Simulation summary

Formula & Space group & System & Theory & Result \\
\hline
Sr3MoO6 & C2/m & at 10 GPa & mBEEF & median energy of optical excitations 8.346 eV \\
SnGeSSe₃ & #11 & - & HSE06+D3 & calculated VBM–CBM gap 0.97 eV \\